Computed values

| crystal | space group | method | remark | magnetic moment per atom [μ_B/atom] |
|---|---|---|---|---|
| FeTiN2 | I4_1/amd, no. 141 | r2SCAN | - | 0.0 |
| LiLuIn2 | Fm-3m, no. 225 | PBE | - | 0.0 |
| Ta3N4 | I-43d, no. 220 | PBE | - | 0.0 |
| Cd3AsI3 | Cmc2_1, no. 36 | PBE | - | 0.0 |
| Ca2PdPt2Be | C2/m, no. 12 | r2SCAN | - | 0.0 |
| BC | C2/m | HSE06 | - | 0.0 |
| IrAu4Zn5 | P4/m, no. 83 | r2SCAN | - | 0.0 |
| LuIr3B2 | P6/mmm, no. 191 | r2SCAN | - | 0.0 |
| AgTaF9 | P1, no. 1 | r²SCAN+rVV10 | the magnetic order is undecided | 0.1 |
| PdTa2S5 | C2/m, no. 12 | r²SCAN+rVV10 | - | 0.0 |
| ScInSe2 | R-3m, no. 166 | r2SCAN | - | 0.0 |
| VO2F | P2_12_12_1, no. 19 | r²SCAN+rVV10 | - | 0.0 |
| BaHfCl6 | Fddd, no. 70 | PBE | - | 0.0 |
| Ca2SiS4 | Fd-3m, no. 227 | r2SCAN | - | 0.0 |
| CuZn2BS4 | I-42m | HSEsol | - | 0.0 |
| Ba2YMoO6 | I4/mmm, no. 139 | r²SCAN+U | - | 0.0 |
| Ta5Al3C | P63/mcm | PBE | - | 0.0 |
| Li12O5(O2) | Cmmm, no. 65 | r2SCAN | - | 0.0 |
| ThSbS | Pnma, no. 62 | r2SCAN | - | 0.0 |
| AgTaS2 | P63/mmc | r²SCAN+rVV10 | - | 0.0 |
| Pb2TiReO6 | Imma, no. 74 | r²SCAN+U | - | 0.2 |
| FeCrVO7 | Cc, no. 9 | PBE | - | 0.0 |
| MgMn3Ni3Ir | R-3m, no. 166 | r2SCAN | - | 1.7 |
| VMoO5 | P4/n, no. 85 | r²SCAN+U | - | 0.0 |
| Li2PtSn | F-43m, no. 216 | r²SCAN+rVV10 | - | 0.0 |
| NaTaO3 | Fddd, no. 70 | r2SCAN | - | 0.0 |
| SrRhF6 | R-3 | r2SCAN | the magnetic order is undecided | 0.1 |
| SbSBr | P3m1, no. 156 | r²SCAN+D4 | - | 0.0 |
| Mn3FeSb4 | C2/m, no. 12 | r2SCAN | - | 1.7 |
| CsTi4Sb12 | Im-3, no. 204 | r2SCAN | - | 0.0 |
| BaSrI4 | Pmn2_1, no. 31 | r²SCAN+rVV10 | - | 0.0 |
| Cu3Co4O12 | Im-3, no. 204 | PBE | - | 0.3 |